PbCd6S3Te4 in R3m, rhombohedral; r2SCAN; E_f -0.57 eV per atom
C6H6AlIO2 in P-1, triclinic; MS1 (remark: doubtful: it includes the strain energy of another functional's geometry); E_f -0.43 eV per atom
AlPb2Mn5 in I4/mmm, tetragonal; LDA (remark: doubtful: it includes the strain energy of another functional's geometry); E_f 0.54 eV per atom
Co4Zr3Ta in Pmmm, orthorhombic; LDA (remark: doubtful: it includes the strain energy of another functional's geometry); E_f -0.29 eV per atom
Mg5HgSe4Te2 in P3m1, trigonal; vdW-DF3-opt1 (remark: doubtful: it includes the strain energy of another functional's geometry); E_f -0.95 eV per atom
Bi8Te3 in R-3m, rhombohedral; PET-OMAD-S (machine-learned potential); E_f -0.11 eV per atom
Ti2YBaO6 in P4/mmm, tetragonal; r2SCAN; E_f -3.45 eV per atom
TiCoGe in P-62m; PBEsol; E_f -0.67 eV per atom
AuScBaTe3 in Cmcm, orthorhombic; AM05 (remark: doubtful: it includes the strain energy of another functional's geometry); E_f -1.09 eV per atom
ZnMoN2 in P63mc; LDA; E_f -0.66 eV per atom
Cu2Rh4HfSi in P4/mmm, tetragonal; r²SCAN+SOC (remark: doubtful: it includes the strain energy of another functional's geometry); E_f -0.63 eV per atom
InAsSSe2 in P3m1, trigonal; RPA@r²SCAN; E_f -0.38 eV per atom